{"formula": "β-ZrF4(100) carrying one extra ZrF4 formula unit", "case": "reaction Zr* + F* + Hhfac(g) → Zr(hfac)* + HF(g) at the added Zr atom (originally bonded to 6 F), 1.54 nm² cell", "xc": "RPBE//r²SCAN+rVV10", "remark": "not checked against measurements", "ligand-uptake reaction energy [eV]": 0.30}
{"formula": "fluorinated α-Al2O3(0001) with 15.3 F/nm²", "case": "reaction Al(dmae)* + F* + Hdmae(g) → Al(dmae)2* + HF(g) (dmae = 2-dimethylaminoethoxide) at a top Al atom (originally bonded to 3 O and 3 F), 1.37 nm² cell", "xc": "RPBE//r²SCAN+rVV10", "remark": "not checked against measurements; a state may be metastable", "ligand-uptake reaction energy [eV]": 1.43}
{"formula": "F-covered monoclinic HfO2(-111), 18.3 F atoms/nm²", "case": "reaction Hf(acnac)* + F* + Hacnac(g) → Hf(acnac)2* + HF(g) (acnac = 4-iminopent-2-en-2-olate) at a top Hf atom (originally bonded to already come out onto the surface, 6.3 Å from its site, and has 6 F), in a rebuilt form of the surface, 1.31 nm² cell", "xc": "HSE06-D3(BJ)//r²SCAN+rVV10", "remark": "not checked against measurements; the surface has many rebuilt forms, and lower ones may exist; the surface is metastable, as it has a lower form", "ligand-uptake reaction energy [eV]": -0.96}
{"formula": "HfF4(100)", "case": "reaction Hf(Me2amd)2* + F* + H(Me2amd)(g) → Hf(Me2amd)3* + HF(g) (Me2amd = N,N'-dimethylacetamidinate) at a top Hf atom (originally bonded to 6 F), 1.52 nm² cell", "xc": "ωB97M-V//r²SCAN+rVV10", "remark": "not checked against measurements; a state may be metastable", "ligand-uptake reaction energy [eV]": 0.89}
{"formula": "α-AlF3(01-12) with an added AlF3 monomer", "case": "reaction Al* + F* + CH3SH(g) → Al(SCH3)* + HF(g) at the added Al atom (originally bonded to 5 F), 1.92 nm² cell", "xc": "HSE06-D3(BJ)//r²SCAN+rVV10", "remark": "not checked against measurements", "ligand-uptake reaction energy [eV]": 0.44}
{"formula": "fluorinated β-Ga2O3(010), θ(F) = 11.6 nm⁻²", "case": "reaction Ga* + F* + CH3OH(g) → Ga(OCH3)* + HF(g) at a top Ga atom (originally bonded to 3 F and 2 O), 1.37 nm² cell", "xc": "rev-vdW-DF2//r²SCAN+rVV10", "remark": "not checked against measurements; the surface is metastable, as it has a lower form", "ligand-uptake reaction energy [eV]": -0.23}
{"formula": "a-HfF4", "case": "reaction Hf(PMe3)* + PMe3(g) → Hf(PMe3)2* at a top Hf atom (originally bonded to 6 F), 1.39 nm² cell", "xc": "HSE06-D3(BJ)//r²SCAN+rVV10", "remark": "not checked against measurements; a state may be metastable; one site of one small amorphous model", "ligand-uptake reaction energy [eV]": -0.54}